Simulation summary

[DFT-PBE] LuTiO3Cl (space group C2/m), under biaxial strain of +1.6% in the (010) plane: elastic strain energy = 3.232 meV per atom, ⟨σ∥⟩ (tension positive) = 2.350 GPa
[SevenNet-l3i5 (machine-learned potential)] Sb2B3N5 (space group R3m), uniaxial strain ∥ [0001]: -2%: elastic strain energy = 4.398 meV per atom, axial stress under uniaxial loading (tensile positive) = -6.785 GPa
[r2SCAN+rVV10] PdNiGeSi (space group Pm): average DOS within approximately ±0.2 eV of the Fermi level = 0.242 states/eV per atom
[EAM (force field)] TiNiCu2Al8 (space group P422), under biaxial strain of +2.4% in the (110) plane: elastic strain energy = 2.651 meV per atom, ⟨σ∥⟩ (tension positive) = 1.094 GPa
[DFT-PBE] rock-salt titanium nitride, uniaxial strain ∥ [111]: -2.4%: min. optical phonon freq. at Γ (imag. as negative) = 515.5 cm^-1
[DFT-PBEsol] Cs2PdI6 (space group Fm-3m) (remark: without LO-TO splitting): highest optical phonon frequency at Γ = 201 cm^-1
[DFT (LDA)] CuAu-ordered GaAlN2 (space group P-4m2) (remark: doubtful: it includes the strain energy of another functional's geometry): structural energy difference relative to the Cm form = 8.64 meV per atom
[DFT-PBEsol] MgPbHfTiO6 (space group F-43m): cell volume per atom = 12.6 Å3/atom
[DFT-PBE] BaCoP (space group P213): max. atomic spin moment ms = 0.000 μ_B
[HSE06@PBE] CsPt2Se3 (space group R-3m), with the lattice vectors of CsPt2S3: calculated band gap = 1.54 eV
[r2SCAN+rVV10] LiIr2Sn (space group Fm-3m): average DOS within approximately ±0.2 eV of the Fermi level = 0.241 states/eV per atom, Fermi velocity averaged over the Fermi surface = 10.41 10⁵ m/s
[DFT-PBEsol] Sn2STe (space group Pm), with the lattice vectors of Ge2STe: ⟨dNN⟩ = 2.751 Å, mean radius of the first coordination shell around the tin site = 2.739 Å
[vdW-DF-C09] WSSe, nanosheet, uniaxial Δa/a0 = +2%, with a the shortest lattice vector: conduction-band effective mass = 0.35 m₀
[PET-OMat-S (machine-learned potential)] InAlP2 (space group P-4m2): bulk modulus B = 71 GPa
[DFT-PBE] Sr2Cu3O4I2 (space group I4/mmm) (remark: doubtful): net magnetization = 0.00 Bohr magnetons per atom
[DFT-PBEsol] InAlN2 (space group P3m1), uniaxial strain ∥ [0001]: -3%: lattice parameter a = 3.345 Å, unit-cell parameter c = 10.53 Å, theoretical density = 5.531 g cm⁻³, ⟨dNN⟩ = 1.959 Å, minimum distance from Al to its nearest neighbors = 1.859 Å, longest Al–neighbour distance in the first coordination sphere = 1.990 Å